First-principles data

Crystal  Space group  Theory  Density of electronic states g(E) within roughly 0.2 eV on either side of the Fermi level [states/eV per atom]
RuCo3Al4  P4/mmm  mBEEF  0.272